Calculated properties

## interstitially incorporated Y in amorphous W<sub>64</sub>B<sub>20</sub>N<sub>16</sub>, initially placed in the largest voids and relaxed, averaged over sites
RPBE on r²SCAN geometries results
remark: the same calculation in r2SCAN missed its lab check; a learned potential made the glass; other atoms move most in some hops; some hops end in hardly any well; single hops understate the barrier to diffusion
min E<sub>m</sub> (single hop): 3.65 eV
saddle-point solution energy of the lowest-barrier hop vs. bulk Y: 3.21 eV

## an extra Bi atom in amorphous TaB2, relaxed from the largest voids, mean over sites
RPBE on r²SCAN geometries results
remark: the same calculation in r2SCAN missed its lab check; a learned potential made the glass; other atoms move most in some hops; single hops understate the barrier to diffusion
min E<sub>m</sub> (single hop): 3.81 eV
saddle-point solution energy of the lowest-barrier hop vs. bulk Bi: 8.71 eV

## interstitially incorporated Y in amorphous Hf<sub>41</sub>Si<sub>11</sub>N<sub>48</sub>, initially placed in the largest voids and relaxed, averaged over sites
r²SCAN results
remark: this method missed its lab check; a learned potential made the glass; some hops end in hardly any well; single hops understate the barrier to diffusion
min E<sub>m</sub> (single hop): 1.46 eV
saddle-point solution energy of the lowest-barrier hop vs. bulk Y: 1.32 eV

## an extra Ta atom in amorphous Ni50Ta50, relaxed from the largest voids, mean over sites
PBEsol on r²SCAN geometries results
remark: the same calculation in r2SCAN missed its lab check; a learned potential made the glass; some hops don't start from their lowest state; single hops understate the barrier to diffusion
min E<sub>m</sub> (single hop): 1.13 eV